DFT results

compound  symmetry  theory  mean distance from K to its 11 nearest neighbours [Å]
Br₄Cl₂K₂Nb  C2/m  r²SCAN  3.595